Calculated properties

| formula | case | functional | remark | result |
|---|---|---|---|---|
| Ru(0001), with a quarter layer of O in hcp hollows (2×2) | etch step HF(g) → F (on 1 Ru) + H (on 1 O) (HF splitting its H-F bond, starting over Ru and O), in-plane supercell area: 1.01 nm2 | r²SCAN+rVV10 | not checked against measurements | adsorption energy before reaction (negative if bound) -0.55 eV; product energy with respect to the separated reactants -0.45 eV |
| Ca + Y system (two neutral atoms in free space) | lowest electronic state found, relative to the separated-atom limit | scalar-relativistic CCSD(T) | not checked against measurements; less sure, as one determinant describes the pair poorly | interaction energy at a separation of 2.2 Å 2.940 eV; interaction energy at a separation of 2.4 Å 1.832 eV |
| Hf0.5Zr0.5O2:Yb (Pca2₁, 18.8% cation-site substitution, 4.69% of O sites vacant for charge balance) | σ = 0, single SQS configuration, Hf13Zr13Yb6O61 | r²SCAN+rVV10 | the polar phase is strongly distorted | tr(ε^S)/3 (static, relative) 24.1; clamped static relative permittivity along a (long axis) 20.8; b-axis static k value at fixed strain 23.9; static dielectric tensor component ε33 at fixed strain, with 3 along the polar axis c 27.5 |
| CH3C(CH2)(CH3)N(ads) on Mo(321) | - | optB88-vdW//rev-vdW-DF2 | the same calculation in rev-vdW-DF2 missed its lab check | formation energy relative to CH4(g), NH3(g) and H2(g) 0.87 eV |
| C dangling bond (three Si back bonds) near the interface of SiO2 with the polar faces of 4H-SiC | 0.8 Å into the 4H-SiC from interface 2, the C face, (000-1), of 4H-SiC against SiO2, total charge 0, reaction: C• + H2O → C-OH + H | HSE06 hybrid DFT | one path at one site in one model; the released atom ends up bonded, not free; an end point may not be fully relaxed; the path dips below its start; not checked against measurements | forward reaction barrier 2.97 eV; EFS − EIS 2.10 eV |
| 2H-AlN | Zr_Al defect, zero charge, 1 unpaired e⁻, directional avg. | r²SCAN + T-matrix and Boltzmann transport | this method missed its lab check; leaves out scattering by the defect's spin or reorientation; the change in the bonds probably reaches beyond the atoms calculated; the force constants are rough | defect concentration for a 10% reduction in lattice thermal conductivity at 300 K 1.2e+18 cm^-3; defect concentration for a 50% reduction in lattice thermal conductivity at 300 K 2.4e+19 cm^-3 |
| atomic S on the Al/Sc-terminated Al3Sc(111) surface | 1.1 S atoms/nm², most stable site | RPBE on rescaled rev-vdW-DF2 geometries | the same calculation in rev-vdW-DF2 missed its lab check on pure metals | S adsorption energy E_ads referenced to gas-phase H2S minus H2 (negative values are exothermic) -1.80 eV |
| sinoite (Si2ON2) | Au_i defect | G₀W₀@r²SCAN + r²SCAN relaxation energies | a lower state may be missing; spin-orbit coupling matters here, and is left out; less sure for a partly filled d or f shell; the carriers may be the host's own; the host's gap may be too narrow; not converged with the cell's size; not checked against measurements | ε(+1/0) − Ev 4.15 eV; acceptor ionization energy (0/−1) 4.45 eV |
| interstitial H in amorphous In-Ga oxide (In:Ga = 3:1) | 180-atom sample no. 7, Fermi level at the conduction band minimum, against ½H2 | HISS | a learned potential made the glass; not checked against measurements | lowest defect formation energy over all sites, charge state +1 -0.95 eV; minimum E_form over sites (q = -1, non-hydride structures omitted at q = -1) 0.60 eV |
| tetragonal (P42/nmc) Hf0.5Zr0.5O2 with Al on 12.5% of the cation sites and compensating vacancies on 3.12% of the O sites | stress-free, one quasi-random Hf14Zr14Al4O62 cell | DFT (PBEsol) | not checked against measurements; the tetragonal cell is distorted, and is tetragonal only on average | calculated E_gap (counting any defect levels) 3.82 eV |
| N_O in a-InGaZnO4 (cooling rate 270 K/ps) | EF = E_CBM, μ referenced to ½N2 and ½O2 | HSE06 hybrid DFT | a learned potential made the glass; not checked against measurements, and a related check on crystals missed | site-to-site variation (standard deviation) of ΔHf for the defect with charge +1 0.47 eV; site-to-site variation (standard deviation) of ΔHf for the defect with charge -1 0.34 eV |
| excess Ru atom in non-crystalline Zr41Si11N48 | starting positions at the largest voids, after relaxation, mean over sites | r2SCAN meta-GGA | not checked against measurements; a learned potential made the glass | solution energy relative to bulk Ru 0.42 eV |